Simulation summary

When ordered SrSe₀.₅S₀.₅ (P4/mmm) is calculated with r²SCAN+rVV10, the shortest Sr–S distance is 3.07 angstrom and the shortest Sr–Se distance is 3.07 angstrom. We ran r²SCAN+rVV10 on FrLi₂Cl₃ (Pbcn) and found that its shortest Li–Cl distance is 2.31 angstrom and its shortest Fr–Cl distance is 3.55 angstrom.